Q: What does r2SCAN give for YMn2PN (Cmcm)?
A: The calculated density is 5.81 g/cm3, the E_compound − E_competing phases is -5 meV per atom, the cohesive energy (E_coh) is 4.87 eV per atom and the N(EF) is 0.42 per eV per atom.

Q: What does r2SCAN+D4 give for Sb₂S (P3̄m1)?
A: The calculated density is 5.52 g/cm3, the E_compound − E_competing phases is 69 meV per atom and the N(EF) is 0.04 per eV per atom.

Q: What does rev-vdW-DF2 give for Al2SiSe (I-42d)?
A: The calculated density is 2.82 g/cm3 and the E_compound − E_competing phases is 55 meV per atom.

Experimentally, Np2C3 (I-43d) has a density of 12.785 g/cm³ (X-ray).
Task: estimate the r2SCAN result for Np2C3 (I-43d).
Answer: calculated density 12.14 g/cm3, E_compound − E_competing phases -39 meV per atom, cohesive energy (E_coh) 6.62 eV per atom and N(EF) 0.42 per eV per atom

Task: estimate the r2SCAN+rVV10 result for P₄O₇S (P1̄).
Answer: calculated density 2.46 g/cm3, E_compound − E_competing phases 80 meV per atom and cohesive energy (E_coh) 4.82 eV per atom

Task: estimate the r2SCAN result for ZnPd₅P (P4/mmm).
Answer: calculated density 10.13 g/cm3, E_compound − E_competing phases -13 meV per atom, cohesive energy (E_coh) 4.13 eV per atom and N(EF) 0.30 per eV per atom

Q: What does r2SCAN give for NbLaSi₃ (I4mm)?
A: The calculated density is 5.30 g/cm3, the E_compound − E_competing phases is 414 meV per atom, the cohesive energy (E_coh) is 5.14 eV per atom and the N(EF) is 0.59 per eV per atom.

Q: What does r2SCAN+rVV10 give for AgBaSF (P4/nmm)?
A: The calculated density is 5.95 g/cm3, the E_compound − E_competing phases is -51 meV per atom and the cohesive energy (E_coh) is 4.64 eV per atom.

Q: What does r2SCAN give for FeSb₄ (C2/m)?
A: The calculated density is 6.76 g/cm3, the E_compound − E_competing phases is 110 meV per atom, the cohesive energy (E_coh) is 2.86 eV per atom and the N(EF) is 0.33 per eV per atom.

Task: estimate the r2SCAN+rVV10 result for Ag4TeSe5 (Pm).
Answer: calculated density 6.86 g/cm3, E_compound − E_competing phases 55 meV per atom, cohesive energy (E_coh) 2.90 eV per atom and N(EF) 0.15 per eV per atom

Q: What does r2SCAN give for B2 ZnZr?
A: The calculated density is 7.08 g/cm3, the E_compound − E_competing phases is -30 meV per atom, the cohesive energy (E_coh) is 3.89 eV per atom and the N(EF) is 0.16 per eV per atom.

Q: What does r2SCAN give for SnNb₂ (I4/mmm)?
A: The calculated density is 8.81 g/cm3, the E_compound − E_competing phases is 16 meV per atom, the cohesive energy (E_coh) is 5.57 eV per atom and the N(EF) is 0.42 per eV per atom.